First-principles data

We ran HSEsol on NaLiCa2SbP in Pm and found that its me* is 0.37 m0.
We ran PBEsol on ZnMg₃Se₄ in #166 (at p = 7.5 GPa) and found that its lowest Γ-point phonon frequency excluding acoustic modes (imaginary reported as negative) is 76.31 cm⁻¹, its κl,avg (300 K) is 4.258 W/m·K, its lattice contribution to the thermal conductivity normal to the c axis at 300 K is 4.130 W/m·K, its κL along the c axis at 300 K is 4.515 W/m·K and its average lattice thermal conductivity of the isotopically pure crystal at 300 K is 4.352 W/m·K.